Simulation summary

Formula & Case & Method & Remark & Singlet energy relative to the quintet (without ZPE) [eV] \\
\hline
gaseous FeCp(CO)⁺ & quintet, cation of: carbonyl(cyclopentadienyl)iron & r2SCAN-D4//ωB97X-D3(BJ) & the singlet is spin-contaminated, so the true gap may differ much; a ground state's spin is unsure & 0.11 \\
gaseous NiO2 & name: nickel dioxide & B2GP-PLYP-D3(BJ)//ωB97X-D3(BJ) & the singlet is spin-contaminated, so the true gap may differ much; a ground state's spin is unsure & 0.61 \\
gaseous WCp⁺ & quintet, cation of: (cyclopentadienyl)tungsten & r2SCAN-D4//ωB97X-D3(BJ) & the singlet is spin-contaminated, so the true gap may differ much; a ground state's spin is unsure; the ion may have a lower form & 0.33 \\
gaseous RhS⁺ & quintet, cation of: rhodium monosulfide & B2GP-PLYP-D3(BJ)//ωB97X-D3(BJ) & the singlet is spin-contaminated, so the true gap may differ much & 0.49 \\
gaseous WClBr & name: bromochlorotungsten & PBE0-D3(BJ)//ωB97X-D3(BJ) & the singlet is spin-contaminated, so the true gap may differ much; a ground state's spin is unsure & 0.77 \\
gaseous Mn(CO)4⁺ & quintet, cation of: tetracarbonylmanganese & B2GP-PLYP-D3(BJ)//ωB97X-D3(BJ) & the singlet is spin-contaminated, so the true gap may differ much; a ground state's spin is unsure & 0.12 \\
gaseous IrF2⁺ & quintet, cation of: iridium difluoride & ωB97M-V//ωB97X-D3(BJ) & the singlet is spin-contaminated, so the true gap may differ much & 0.49 \\
gaseous RuI3⁺ & quintet, cation of: ruthenium triiodide & B2GP-PLYP-D3(BJ)//ωB97X-D3(BJ) & the singlet is spin-contaminated, so the true gap may differ much; a ground state's spin is unsure & 0.05 \\
gaseous RuOI⁻ & quintet, anion of: iodooxoruthenium & PBE0-D3(BJ)//ωB97X-D3(BJ) & the singlet is spin-contaminated, so the true gap may differ much & 0.61 \\
gaseous W(CO)(N2) & name: carbonyl(dinitrogen)tungsten & PBE0-D3(BJ)//ωB97X-D3(BJ) & the singlet is spin-contaminated, so the true gap may differ much; a ground state's spin is unsure & 0.47 \\
gaseous NiO(OH)⁺ & quintet, cation of: hydroxooxonickel & B2GP-PLYP-D3(BJ)//ωB97X-D3(BJ) & the singlet is spin-contaminated, so the true gap may differ much; a ground state's spin is unsure & 0.58 \\
gaseous Mo(PMe3)2 & name: bis(trimethylphosphine)molybdenum & PBE0-D3(BJ)//ωB97X-D3(BJ) & the singlet is spin-contaminated, so the true gap may differ much & 0.47 \\